Calculated properties

## Q³ α-cristobalite SiO2(101) surface (4.9 SiOH nm⁻²), band of the skeletal bend at C bonded to three C and O (mixed with the skeletal bend at Hf bonded to two Cl and three O; rock of CH3 bonded to C; one mode per cell) at the reacting site after the step O-HfCl3* + tBuOH → O-HfCl2(OtBu)* + HCl (earlier: HfCl4 binds at O-H and loses Cl as HCl), 1.6 nm² cell
r2SCAN+rVV10 results
remark: the product may have lower forms
share of the named motion in the band: 37 %

## β-Ga2O3 in C2/m, interstitial H next to interstitial O, net spin 0 μB at charge +1 and 1 μB at charge 0
HISS results
remark: a lower electronic state was found; one charge is never the lowest (negative U); such values missed their lab check
vertical photoionization energy (electron release from charge 0): 5.39 eV

## tetragonal P42/nmc Hf0.5Zr0.5O2 with Eu substituting 12.5% of the cation sites and charge-compensating vacancies on 3.12% of the O sites, stress-free, one quasi-random Hf14Zr14Eu4O62 cell
PBEsol results
remark: not checked against measurements; the tetragonal cell is distorted, and is tetragonal only on average; nearer to cubic than to tetragonal
shortest edge of the pseudocubic cell: 5.119 Å
middle edge of the pseudocubic cell: 5.131 Å
longest edge of the pseudocubic cell: 5.134 Å

## monoclinic zirconia in P21/c, yttrium at the zirconium position, charge 0, spin 1/2, about C1 symmetry, nucleus: Zr with 7 O at 2.06 to 2.19 Å, 2.19 Å from the atom with the most spin
PBEsol on HSE06 geometries results
remark: a lower, rearranged state exists
quadrupole coupling eQVzz/h of ⁹¹Zr: -21.9 MHz
net spin on the atom (in its Voronoi cell): -0.012 electrons

## amorphous In-Ga-Zn-O (In:Ga:Zn = 1:1:2), In atom (neighbours O at 2.14, 2.17, 2.18 and 2.18 Å; H at 2.38 Å; nearest metal Zn at 2.75 Å; 2.02 Å from the defect) with the most spin in its sphere at an O vacancy holding one H (charge 0; as H on metal; the missing O was bonded to 3 In and 1 Zn; nearest metals Zn at 1.9 Å, In at 2.0 Å, In at 2.3 Å, In at 2.6 Å and Zn at 3.7 Å)
r2SCAN results
remark: not checked against measurements; a learned potential made the glass; it may ionize in a larger cell; this method's Ga and In couplings were 30 to 70% too small in two measured radicals; the isotropic part lacks core polarization; this form is never the stable one in HSE06
isotropic ¹¹⁵In hyperfine coupling: 4778 MHz
principal ¹¹⁵In hyperfine value (smallest in size): 4724 MHz
principal ¹¹⁵In hyperfine value (middle in size): 4726 MHz
principal ¹¹⁵In hyperfine value (largest in size): 4884 MHz

## GaN/SiO2 heterostructure formed on the polar surfaces of GaN, Ga atom (bonded to 1 O at 1.89 Å and 3 N at 1.91 to 2.00 Å; bonded to the added O; 1.3 Å into the GaN from the interface at the N face (000-1) of GaN) at an N dangling bond (backed by three Ga) with O in place of the N (charge 0; 1.0 Å into the GaN from the interface at the N face (000-1) of GaN) in a stack
HSE06 results
remark: one small model of the interface
intrinsic-atomic-orbital (IAO) charge of Ga (ground state): 0.94 e

## extra Co atom in PSG with P:Si = 1:8, charge +2, Fermi level at mid-gap, mean over cells' lowest sites
PBEsol on r2SCAN geometries results
remark: not checked against measurements; the glass is a bond-switching model
solution energy (against bulk Co): 4.06 eV
solution energy (against a free Co atom): -1.76 eV

## single In adatom on a MoTe2 monolayer, unreacted with the surface
r2SCAN+rVV10 results
remark: this method missed its lab check
binding energy against the free atom (positive if bound): 1.31 eV